According to DFT (PBE), B2 CoHf (remark: not the ground state) has a mean Fermi velocity ⟨v_F⟩ of 4.925 10⁵ m/s. According to DFT (PBEsol), monoclinic Se [C2/m] has a mean Fermi velocity ⟨v_F⟩ of 5.999 10⁵ m/s.